| crystal | symmetry | case | theory | remark | result |
|---|---|---|---|---|---|
| RhCl(PF3)2 + CH3OH → RhH(CH3O)Cl(PF3)2 (gas phase, oxidative addition) | - | - | PW6B95-D3(BJ)//ωB97X-D3(BJ) | the same calculation in ωB97M-V missed its lab check on activation energies | activation enthalpy at 298 K relative to the separated reactants on the singlet surface 73.0 kJ mol⁻¹ |
| amorphous gallium zinc oxide with an atomic Ga:Zn ratio of 1:1 | - | Zn atom (bonded to 4 O; 3.69 Å from the defect) at an O vacancy holding one H (charge +1; as H on metal; the missing O was bonded to 3 Ga; nearest metals Ga at 1.7 Å, Ga at 2.0 Å, Ga at 2.7 Å, Zn at 3.2 Å and Zn at 3.2 Å) | HSE06 on r2SCAN geometries | such values missed their lab check; a learned potential made the glass | ⁶⁷Zn quadrupole coupling C_Q (eQV_zz/h) 15.6 MHz |
| interstitial O2 in low-density a-InGaZnO4 (5.53 g/cm³) | - | Fermi level at the conduction band minimum, against O2 gas | HISS | a learned potential made the glass; not checked against measurements, and a related check on crystals missed; without dispersion | formation energy SD over void-adjacent sites (net charge 0) 0.32 eV; formation energy SD over void-adjacent sites (net charge -1) 0.37 eV; formation energy SD over void-adjacent sites (net charge -2) 0.45 eV |
| 4H-SiC (P63mc) doped with boron to 1.3×10²¹ cm⁻³ (2.78% of the silicon sites) | - | periodic array of neutral dopants, site beside 4 C (hexagonal), at the undoped r2SCAN lattice, site symmetry 3m, no spin-orbit coupling | HSE06 on r2SCAN geometries | not checked against measurements; another form is close in energy, and other methods may prefer it | hole–dopant coupling strength (RMS matrix element × cell volume, Δk = 0.79 Å⁻¹, 0.27 eV from the VBM) 62 eV Å³ |
| SrAuCd | Pnma | r2SCAN structure, axes b < a < c | LAK | - | (ρ₀λ)_a, constant mean free path 22.0 ×10⁻¹⁶ Ω m²; product of bulk resistivity and electron mean free path for current along b, with constant mean free path 14.8 ×10⁻¹⁶ Ω m²; resistivity–mean free path product for transport along c, constant-λ approximation 22.4 ×10⁻¹⁶ Ω m²; constant-mean-free-path ρλ (harmonic mean over the three principal axes) 19.0 ×10⁻¹⁶ Ω m² |
| unsupported 5-cation-layer Hf0.5Zr0.5O2 (111) slab cleaved from the monoclinic P21/c phase | - | Hf and Zr in alternate planes, at +3% biaxial strain, bare | r2SCAN+rVV10 | this method missed its lab check | cation layer 1–2 spacing change vs. bulk (layer 1 at surface, avg. of both sides) -0.4 %; cation layer 2–3 spacing change vs. bulk (layer 1 at surface, avg. of both sides) 0.1 % |
| amorphous HfO2 surface with an OH density of 6.7 nm⁻² | - | reaction O-H* + Hf(NMe2)4 → O-Hf(NMe2)3* + HNMe2 (first ligand exchange), 1.19 nm² cell | r2SCAN+rVV10 | not checked against measurements; one patch of a glass that a learned potential made | adsorption energy of the reactant before it reacts (negative values mean binding) -2.19 eV; reaction energy ΔE, separated reactants → separated products -2.08 eV; reaction energy ΔE, separated reactants → separated products, at the most favorable site found -2.44 eV; reaction energy to the adsorbed product state, referenced to the separated reactants, before desorption -3.17 eV; energy cost of desorbing the gaseous product from the surface 1.08 eV |
| orthorhombic nickel monosilicide (NiSi) | Pnma | Si self-interstitial | PBEsol | the same calculation in r2SCAN missed its lab check on diffusion in compounds; its lowest form is Si on Ni's site plus Ni interstitial | activation energy for migration along [100] 1.66 eV; sum of defect formation energy and migration barrier along a, stoichiometric crystal at 300 °C 4.54 eV; activation energy for a-axis migration, measured from the lowest-lying metastable configuration on the path 0.92 eV; migration barrier along b 1.12 eV; b-axis diffusion activation energy, E_f + Em, stoichiometric crystal at 300 °C 4.00 eV; b-direction migration barrier Em (reference: lowest metastable intermediate on the path) 0.38 eV |
| Si-terminated TaSi2(10-12) surface with one Si atom at 1.9 Å depth replaced by Ge | - | - | rev-vdW-DF2 | - | Ge z-coordinate relative to the top atoms of the clean slab (positive towards vacuum) -1.88 Å; shift of Ge from its lattice site 0.03 Å; minimum Ge–Si interatomic distance 2.54 Å; minimum Ge–Ta interatomic distance 2.59 Å; q_Bader(Ge) -0.52 e; largest host-lattice atomic displacement u_max 0.12 Å |
| amorphous indium gallium oxide with an atomic In:Ga ratio of 1:1 | - | In atom (neighbours O at 2.10, 2.12, 2.23, 2.23, 2.24, 2.40 and 2.60 Å; nearest metal Ga at 3.00 Å; 4.77 Å from the defect) at an O vacancy (charge +1; the missing O was bonded to 3 In and 1 Ga; nearest metals Ga at 2.1 Å, In at 2.1 Å, In at 2.3 Å, In at 2.5 Å and Ga at 3.3 Å) | r²SCAN | not checked against measurements; a learned potential made the glass; this method's Ga and In couplings were 30 to 70% too small in two measured radicals; the isotropic part lacks core polarization; this form is never the stable one in HSE06 | isotropic hyperfine constant A_iso of ¹¹⁵In 131 MHz; smallest-magnitude principal value of the ¹¹⁵In hyperfine tensor 129 MHz; ¹¹⁵In hyperfine coupling tensor principal component (intermediate in magnitude) 129 MHz; A_max(¹¹⁵In) (hyperfine principal value of largest magnitude) 136 MHz |
| quartz (silicon dioxide) | P3_221 | Si-site Au, charge 0, spin 1/2, about C1 symmetry, nucleus: O with 1 Si at 1.65 Å and 1 Au at 1.89 Å, 3.69 Å from the atom with the most spin | HSE06 | the sign means little, as η is near 1 | e²qQ/h for ¹⁷O -7.66 MHz; η_EFG 0.92 |
| CH3C(CH)NCCHN adsorbed on Co/Si-terminated CoSi(100) | - | - | optB88-vdW//rev-vdW-DF2 | the same calculation in rev-vdW-DF2 missed its lab check | ΔE_form with CH4, NH3 and H2 gases as the energy reference 6.32 eV |
| non-resonant production of the fragment ion pair W⁻ + C6H6⁺ by electron impact on gaseous W(C6H6) | - | - | PBE0-D3(BJ)//ωB97X-D3(BJ) | not checked against measurements; a ground state's spin is unsure | thermodynamic energy threshold E_thr at 0 K 10.24 eV |
| gaseous ZnCl(NC4H8)⁻ | - | doublet, anion of: chloro(pyrrolidino)zinc | ωB97X-D3(BJ) | - | zero-point energy 3.235 eV |
| OH adsorbed on amorphous Si2N2O with 1.7 NH2, 3.4 OH and 3.4 NH per nm² | - | coverage 0.85 per nm², intact | r2SCAN+rVV10 | one small patch, and a learned potential made the glass; the surface is metastable, as it has a lower form; a bond of the surface opens | length of the shortest adsorbate-to-surface O-Si bond 1.63 Å; closest H···O hydrogen-bonding contact from adsorbate O-H to the acceptor O 1.96 Å; largest O-H bond length change upon adsorption -0.004 Å |
| the aqueous cleavage of the Y-O bond of Y(OH)2(H2O)-OY(OH)2(H2O) (a cluster model of Y2O3) by HCl | - | 3 further explicit waters, etchant at 1 mol/L, its parts already together, a path on which the metal first binds the new group | ωB97M-V/SMD//B3LYP-D4 | this method missed its lab check; the metal has fewer neighbors than in many solids, so may react far more easily than its film; the metal may hold too few waters; ωB97M-V's barriers on metals are below measured ones; forms with a further bridge, which can be much lower, were left out | ΔG‡ at 25 °C (maximum rise in G from the reactants or any prior minimum) 55.5 kJ mol⁻¹; log₁₀(k_TST/s⁻¹) per bond (25 °C, [preassociated etchant] = 1 M) 3.1 |
| reaction Ru(EtCp)(dmpd)* → Ru(cyclo[C(CHCH3)CHCHCHCH])(dmpd)* + H* on Ru(0001) precovered with 10.1 H per nm² | - | 1.59 nm² cell, dmpd: 2,4-dimethylpentadienyl | r2SCAN+rVV10//rev-vdW-DF2 | the same calculation in rev-vdW-DF2 missed its lab check on clean surfaces' barriers; the search may have missed a lower arrangement of the layer | Ea from the adsorbed reactant 0.45 eV; transition-state destabilisation relative to the clean surface, both energies referenced to the gas (positive = less stable) 0.40 eV |
| amorphous indium gallium oxide with an atomic In:Ga ratio of 1:2 | - | Ga atom (bonded to 4 O; 3.08 Å from the defect) at interstitial H (charge -1; as H on metal; nearest metals Ga at 1.5 Å, Ga at 2.2 Å, Ga at 2.8 Å, Ga at 3.1 Å and Ga at 3.7 Å) | r²SCAN | such values missed their lab check; a learned potential made the glass; usually not the lowest form at this charge; includes a lasting rearrangement of the glass | ⁷¹Ga quadrupolar coupling constant C_Q -19.6 MHz; quadrupolar asymmetry 0.68 |
| the reaction Al(CH3CH(CH2)CH3)3Cl* → Al(CH3CH(CH2)CH3)2Cl* + CH3CH(CH2)CH3* on Al/Ir-terminated IrAl(110) | - | - | RPBE//rev-vdW-DF2 | this method puts whole depositions too far uphill; a bond is so stretched that an adsorbate may be little more than its pieces; an adsorbate has partly split | reaction energy for separately adsorbed reactants and products -1.04 eV |
| B2 AgLi | - | r2SCAN structure | r²SCAN | - | ballistic-limit conductance per cross-sectional area, current crossing the (001) plane 0.768 ×10¹⁵ S/m²; ballistic-limit conductance per cross-sectional area, current crossing the (110) plane 0.744 ×10¹⁵ S/m²; ballistic-limit conductance per cross-sectional area, current crossing the (111) plane 0.803 ×10¹⁵ S/m² |
| clean GaAs(001) with the c(4×4)β reconstruction | - | reaction Al(CH3)3(g) → Al(CH3)2* + CH3* (dissociative adsorption) at the two atoms of one dimer (bare As and bare As), the dimer is the middle one of its block, 1.28 nm² cell | HSE06-D3(BJ)//r2SCAN+rVV10 | not checked against measurements | adsorption energy of the reactant before it reacts (negative values mean binding) -0.83 eV; product energy referenced to the separated reactants -1.41 eV |
| La/Al co-doped CaTiO3 perovskite (3 La replacing Ca and 3 Al replacing Ti per 8 f.u.) | - | one quasi-random cell, stress-free, space group P1 | r2SCAN+rVV10 | not checked against measurements | relative contribution of O orbitals to the VB edge 0.96; Ti-projected weight of the conduction band edge 0.94 |
| bismuth-doped Si3Ge (P-4m2) containing 2.5×10²⁰ cm⁻³ of substitutional Bi_Si (0.694% of that sublattice) | - | ordered alloy, periodic array of neutral dopants, site beside 2 Si and 2 Ge, at the undoped r2SCAN lattice, site symmetry mm2, no spin-orbit coupling | TASK on r2SCAN geometries | the same calculation in HSE06 missed its lab check; another form is close in energy, and other methods may prefer it | electron optical mass parallel to c for the rigid-band host at equal carrier concentration 0.321 m_0; m_opt,⊥c (undoped host, RBA, matched electron concentration) 0.557 m_0 |
| aqueous conversion of [Cu(C4H4NO2)(H2O)4]⁺ (square pyramidal, doublet, ligand bound by 1 amide N) to [Cu(C4H4NO2)(H2O)3]⁺ (square planar, doublet, ligand bound by 1 amide N) | - | balanced by liquid water; ligand, in any protonation state: succinimidate | r2SCAN-D4/SMD//B3LYP-D4 with no outer waters | not checked against measurements | standard free energy change ΔG° at 25 °C 10.5 kJ mol⁻¹ |